bare, unpassivated (110) RuAl, surface Al atom (bonded to 6 Ru and 3 Al, and to C and W of the adsorbate; 0.1 Å below the adsorbate-free surface's top heavy atom) beside intact adsorbed W(CO)6, 1.00 nm⁻² coverage; PBEsol ΔSCF on r2SCAN+rVV10 geometries (remark: its lab check passed, but had no case like this; at best metastable, as a reacted form is lower); core-level Al 2p3/2 binding-energy shift (relative to the substrate's own line) 0.57 eV
bare, unpassivated (110) NiAl, surface Al atom (bonded to 6 Ni and 4 Al, and to O of the adsorbate; 0.1 Å above the adsorbate-free surface's top heavy atom; one of 2 alike) beside reacted CO2 (split into O (on Al and Ni) and CO (on Ni)), 1.08 nm⁻² coverage; RPBE ΔSCF on r2SCAN+rVV10 geometries (remark: its lab check passed, but had no case like this; other products may be lower); core-level Al 2p3/2 binding-energy shift (relative to the substrate's own line) 0.39 eV
bare AlN(10-10), surface Al atom (bonded to 3 N, and to S of the adsorbate; 0.1 Å above the adsorbate-free surface's top heavy atom) beside reacted H2S (split into SH (on Al) and H (on N)), coverage 1.08 per nm²; r2SCAN ΔSCF on r2SCAN+rVV10 geometries (remark: its lab check passed, but had no case like this; other products may be lower); core-level Al 2p3/2 binding-energy shift (relative to the substrate's own line) 0.52 eV; initial-state part of the Al 2p3/2 shift (relative to the substrate's own line) 0.40 eV; final-state (screening) part of the Al 2p3/2 shift (relative to the substrate's own line) 0.12 eV
hydroxylated α-Al2O3(0001) (15.3 bridging OH/nm²), Al atom (in CH3Al; bonded to C, and to 3 O of the surface) of the adsorbed product of the step O-H* + O-AlMe2* → (O)2AlMe* + CH4 (earlier: AlMe3 monomer binds at O-H and loses Me as CH4), 0.73 nm⁻² coverage; PBEsol ΔSCF on r2SCAN+rVV10 geometries (remark: not checked against measurements; the product may have lower forms); core-level Al 2p3/2 binding-energy shift (relative to Al bonded to 3 C in gaseous AlMe3) -2.04 eV
(101) face of alpha-cristobalite SiO2 carrying 4.9 hydroxyls per square nanometre as single silanols, Al atom (bonded to 3 O, and to O of the surface) of intact adsorbed Al(OiPr)3, 0.61 nm⁻² coverage; r2SCAN ΔSCF on r2SCAN+rVV10 geometries (remark: not checked against measurements); core-level Al 2p3/2 binding-energy shift (relative to Al bonded to 3 O in gaseous Al(OiPr)3) -0.37 eV; initial-state part of the Al 2p3/2 shift (relative to Al bonded to 3 O in gaseous Al(OiPr)3) 0.24 eV; final-state (screening) part of the Al 2p3/2 shift (relative to Al bonded to 3 O in gaseous Al(OiPr)3) -0.61 eV
pristine (010) facet of Pnma NiSi (smallest lattice constant b), Al atom (in C4H10AlO; bonded to O and C, and to Ni and Si of the surface) of reacted AlMe2(OiPr) (split into C4H10AlO (on Ni and Si) and CH3 (on Si)), 0.44 nm⁻² coverage; RPBE ΔSCF on r2SCAN+rVV10 geometries (remark: not checked against measurements; the thin slab distorts; the surface is metastable, as it has a lower form; other products may be lower); core-level Al 2p3/2 binding-energy shift (relative to Al bonded to O and 2 C in gaseous AlMe2(OiPr), after adding the adsorbate-free surface's work function) -1.91 eV
clean Rh(111) surface, Al atom (bonded to H and 2 C, and to 3 Rh of the surface) of intact adsorbed AlHMe2, 1.01 nm⁻² coverage; RPBE ΔSCF on r2SCAN+rVV10 geometries (remark: not checked against measurements; at best metastable, as a reacted form is lower); core-level Al 2p3/2 binding-energy shift (relative to Al bonded to H and 2 C in gaseous AlHMe2, after adding the adsorbate-free surface's work function) -1.95 eV
Ru(0001) with a quarter monolayer of atomic oxygen adsorbed at hcp hollows in a (2×2) arrangement, Al atom (bonded to 2 H and N, and to O of the surface) of intact adsorbed AlH3(NMe3), 0.99 nm⁻² coverage; PBEsol ΔSCF on r2SCAN+rVV10 geometries (remark: not checked against measurements; at best metastable, as a reacted form is lower); core-level Al 2p3/2 binding-energy shift (relative to Al bonded to 3 H and N in gaseous AlH3(NMe3), after adding the adsorbate-free surface's work function) -0.32 eV